First-principles data

Within r²SCAN+rVV10, ZrIBr [P2₁/m, no. 11] is found to have a mean atomic volume of 29.1 Å³ per atom. Within r²SCAN, LiSmSe₂ [P3m1, no. 156] is found to have a mean atomic volume of 26.6 Å³ per atom. Within r²SCAN, Mg₃CuZn₅ [P-3m1, no. 164] is found to have a mean atomic volume of 15.6 Å³ per atom. Within r²SCAN, Zr3Nb2Ge3B [Cmcm] is found to have a mean atomic volume of 16.9 Å³ per atom. Within r²SCAN, NaCo₂P₂ [I4/mmm, no. 139] is found to have a mean atomic volume of 15.3 Å³ per atom. Within r²SCAN, Na₂CdGeO₄ [Pmn2₁, no. 31] is found to have a mean atomic volume of 14.4 Å³ per atom. Within r²SCAN, Zr₃TiPb₂C₂ [P3m1, no. 156] is found to have a mean atomic volume of 17.9 Å³ per atom. Within r²SCAN, LiAgIn₂ [Fm-3m, no. 225] is found to have a mean atomic volume of 19.8 Å³ per atom.